DFT results

HSE06 predicts that H-decorated B_Si near the interface of SiO$_2$ on Si(001), interface model 2 (2.8 Å into the Si from interface 1) (remark: one site in one model; this method missed its lab check) has a 29Si isotropic hyperfine interaction at the main spin-bearing atom, charge state -1 of -142.5 MHz.